DFT results

gas-phase reaction Fe(CO)4(PH3) → Fe(CO)3(PH3) + CO | ωB97M-V//PBE0-D3(BJ) (remark: this method missed its lab check; unsure, as CCSD(T) disagrees; a ground state's spin is unsure) | bond dissociation enthalpy at 298 K 126.7 kJ/mol | Gibbs energy of reaction at 298 K and 1 bar 69 kJ/mol | Gibbs energy of reaction at 500 K and 1 bar 29 kJ/mol | Gibbs energy of reaction at 700 K and 1 bar -10 kJ/mol
gas-phase reaction ZrBr → Zr + Br | ωB97M-V//PBE0-D3(BJ) (remark: not checked against measurements; spin-orbit coupling is treated only roughly; a ground state's spin is unsure) | bond dissociation enthalpy at 298 K 380.7 kJ/mol | Gibbs energy of reaction at 298 K and 1 bar 354 kJ/mol | Gibbs energy of reaction at 500 K and 1 bar 335 kJ/mol | Gibbs energy of reaction at 700 K and 1 bar 316 kJ/mol